DFT results

[r2SCAN+rVV10] MgZnSe2 (P-4m2): mean atomic volume = 23.3 Å3/atom
[r2SCAN] Li3AgCl4 (Cm): mean atomic volume = 24.7 Å3/atom
[r2SCAN] Nb2Cs8O9 (P-1, triclinic): mean atomic volume = 26.4 Å3/atom
[r2SCAN] VNaN2 (R-3m, rhombohedral): mean atomic volume = 10.2 Å3/atom